r²SCAN+SOC gives a neutral lanthanum vacancy defect (Vac(La)) in LaRhSn₃ (space group I4mm) (periodic cell with 25 atoms) a D(E) averaged from about 0.4 eV below to about 0.4 eV above E_F of 0.377 states/eV per atom.
SG4 gives Pt₃In₂ (space group P6₃/mmc) a D(E) averaged from about 0.4 eV below to about 0.4 eV above E_F of 0.234 states/eV per atom.
r2SCAN predicts that a germanium-on-carbon substitution (Ge(C)) in RuCo₂AlC (space group P4/mmm) (x_Ge = 25%) has a D(E) averaged from about 0.4 eV below to about 0.4 eV above E_F of 0.515 states/eV per atom, a spin polarization ratio near the Fermi energy of -17.22 %, a net μ_spin per cell of 7.639 μ_B and a maximum local spin moment of 1.335 μ_B.
HSE06 gives a neutral As-on-Sb antisite (site 1 of 4) in In5GaAs2Sb4 (space group Pm) (24-atom cell) a D(E) averaged from about 0.4 eV below to about 0.4 eV above E_F of 0.409 states/eV per atom.